* Ni8N (Fm-3m): DFT (PBEsol) lowest optical phonon frequency at Γ (imaginary shown as negative) 114.8 1/cm
* orthorhombic In₅P₂Sb₃ (010) surface (#71), d_slab = 11.5 Å: r2SCAN meta-GGA surface formation energy 0.24 J m-2
* rhombohedral Nb₂WTiC₄ (#160), neutral Ti on the W site, 32 atoms per supercell, pure elements as reference: DFT (PBEsol) E_f -2.43 eV
* tetragonal PtPd₅Ag₄ (#123), Pd-site Au (site 1 of 3), substituted fraction x = 1/20: r2SCAN meta-GGA lattice constant a 2.799 Å, unit cell dimension c 20.25 Å, average distance from the impurity site to the 12 nearest atoms 2.843 Å, relative variation of the volume per atom 0.415 %
* orthorhombic TiTaMo₂ (001) surface (#63), d_slab = 9.0 Å: TM (remark: doubtful: it includes the strain energy of another functional's geometry) surface formation energy 2.78 J m-2
* CuO2F2 (C2/m), Sn substituting for Cu, 25% Sn: r2SCAN+D3(BJ) largest on-site spin moment 0.656 μ_B
* orthorhombic Cu₂HgSiSe₂Te₂ (110) surface (#42), d_slab = 11.8 Å: r2SCAN+D3(BJ) workfunction 5.43 eV
* triclinic Rb₂AgPS₄ (#2), neutral S vacancy (site 2 of 4), 32 atoms per supercell, pure elements as reference: r2SCAN+SOC (remark: doubtful: it includes the strain energy of another functional's geometry) E_f 1.67 eV